Q: What does HSE06 give for S on O's site next to Zr on Si's site in α-quartz SiO2 in P3221 (charge +1, spin 1/2, about C1 symmetry, nucleus: O with 2 Si at 1.61 to 1.62 Å, 3.24 Å from the atom with the most spin)?
A: The ¹⁷O principal hyperfine coupling constant (smallest in magnitude) is -5.28 MHz, the ¹⁷O HFC principal value Aii (second largest in magnitude) is -5.30 MHz, the principal component of A(¹⁷O) with the largest absolute value is -11.7 MHz and the A_iso^core(¹⁷O) is 1.46 MHz.

Q: What does HSE06 ΔSCF on r²SCAN+rVV10 geometries give for a surface N atom (bonded to 2 H and Hf, and to Sn of the adsorbate; 0.5 Å above the adsorbate-free surface's top heavy atom) beside reacted Sn(NMe2)4 (turned into C8H25N4Sn (with H from the slab, on Hf and N)) on aminated monoclinic HfO2(001), with 3.8 bridging NH2 and 3.8 bridging OH per nm² (coverage 0.95 per nm²) (remark: its lab check passed, but had no case like this; the surface is metastable, as it has a lower form; other products may be lower)?
A: The N 1s core-level binding energy (CLBE, from the surface's pre-adsorption vacuum level, aligned to one measured peak) is 402.55 eV.